First-principles data

compound & symmetry & case & theory & result \\
\hline
tetragonal Zr2Ir & I4/mcm, No. 140 & (001) in-plane biaxial strain of +0.5% & r2SCAN meta-GGA & density of states within about 0.2 eV of the Fermi level 0.998 states/eV per atom; energy relative to the unstrained cell 1.002 meV/atom; mean in-plane stress, positive in tension 1.506 GPa \\
trigonal Mg4SSeTe2 & P3m1, No. 156 & - & DFT (PBEsol) & energy of formation -1.03 eV per atom \\
rhombohedral Al2B2N3As & R3m, No. 160 & under 2 GPa pressure & PBE+D3(BJ) & calculated band gap 0.00 eV \\
trigonal W4Se7Te & P3m1, No. 156 & (0001) in-plane biaxial strain of +1% & PBE+D3(BJ) & lattice constant a 3.340 Å; lattice constant c 25.72 Å; density 9.460 g/cm³; mean distance to the nearest neighbour 2.559 Å; shortest distance from Te to its first shell of neighbours 2.711 Å; longest distance from Te to its first shell of neighbours 2.711 Å \\